AuPtPd₂ in P4/mmm | RPA@r²SCAN | E_form: -0.05 eV atom⁻¹
Sc2NiP in Amm2 | AM05 | E_form: -1.04 eV atom⁻¹
LuSeF in P-6m2 | hybrid DFT (HSE06) (remark: doubtful: it includes the strain energy of another functional's geometry) | E_form: -2.95 eV atom⁻¹
BeCd3Te2Se2 in Cmm2 | DFT (PBEsol) | E_form: -0.45 eV atom⁻¹
BeBiO3 in R3 | MS0 | E_form: -1.43 eV atom⁻¹
NbZn2Mg in P4/mmm | DFT (r2SCAN) | E_form: -0.08 eV atom⁻¹
ZnPbS₂ in Pmn2₁ | r²SCAN+SOC | E_form: -0.72 eV atom⁻¹
ZrBaAs₂O₈ in P-3 | MACE-MPA-0+D3(BJ) (machine-learned potential) | E_form: -2.34 eV atom⁻¹
PbHgAg₂S₂TeSe in P1 | DFT (PBEsol) | E_form: -0.10 eV atom⁻¹
WRuRhPt in Pmmm | r²SCAN+SOC | E_form: -0.18 eV atom⁻¹
AlGa₃N₃As in P3m1 | MACE-MPA-0 (machine-learned potential) | E_form: -0.38 eV atom⁻¹
AsSBr in P-1 | rVV10 | E_form: -0.48 eV atom⁻¹
TiHf₂N in Cmmm | OFR2 | E_form: -0.94 eV atom⁻¹
Zr₄Si₂CN in P-3m1 | hybrid DFT (HSE06) | E_form: -1.05 eV atom⁻¹
GaB₄P₄Sb in Imm2 | BLYP (remark: doubtful: it includes the strain energy of another functional's geometry) | E_form: -0.07 eV atom⁻¹
SnNbSSe₃ in P3m1 | hybrid DFT (HSE06) (remark: doubtful: it includes the strain energy of another functional's geometry) | E_form: -0.47 eV atom⁻¹